Compound & Case & Method & Remark & Result \\
\hline
wurtzite GaN with 4.17% of the anions replaced by As & unstrained single-domain Ga$_{48}$N$_{46}$As$_2$ supercell & HSE & not checked against measurements & elastic stiffness coefficient c11 (Voigt notation) 347 GPa; elastic stiffness coefficient c12 (Voigt notation) 127 GPa; elastic stiffness coefficient c13 (Voigt notation) 92 GPa; elastic stiffness coefficient c33 (Voigt notation) 383 GPa; elastic stiffness coefficient c44 (Voigt notation) 95 GPa \\
wurtzite GaN with Ca on 4.17% of the cation sites and Sn on 4.17% of the cation sites & stress-free, one quasi-random Ga44Ca2Sn2N48 cell, single domain & r²SCAN & not checked against measurements & elastic stiffness coefficient c11 (Voigt notation) 332 GPa; elastic stiffness coefficient c12 (Voigt notation) 128 GPa; elastic stiffness coefficient c13 (Voigt notation) 98 GPa; elastic stiffness coefficient c33 (Voigt notation) 356 GPa; elastic stiffness coefficient c44 (Voigt notation) 89 GPa \\
wurtzite GaN with 8.33% Ca and 4.17% Nb on the cation sublattice & zero stress, single Ga$_{42}$Ca$_4$Nb$_2$N$_{48}$ SQS, monodomain state & r²SCAN+rVV10 & not checked against measurements & elastic stiffness coefficient c11 (Voigt notation) 307 GPa; elastic stiffness coefficient c12 (Voigt notation) 130 GPa; elastic stiffness coefficient c13 (Voigt notation) 110 GPa; elastic stiffness coefficient c33 (Voigt notation) 311 GPa; elastic stiffness coefficient c44 (Voigt notation) 81 GPa \\
polar orthorhombic (Pca21) HfO2 with La on 12.5% of the cation sites and compensating vacancies on 3.12% of the O sites, with the dopants filling adjacent cation planes in turn, normal to the polar phase's c axis & stress-free, Hf28La4O62 cell, single domain, axis 1 the long one and 3 along the polarization as counted from fluorite & HSE & not checked against measurements; the polar phase is strongly distorted & elastic stiffness coefficient c11 (Voigt notation) 349 GPa; elastic stiffness coefficient c22 (Voigt notation) 395 GPa; elastic stiffness coefficient c33 (Voigt notation) 362 GPa; elastic stiffness coefficient c23 (Voigt notation) 127 GPa; elastic stiffness coefficient c13 (Voigt notation) 108 GPa; elastic stiffness coefficient c12 (Voigt notation) 135 GPa \\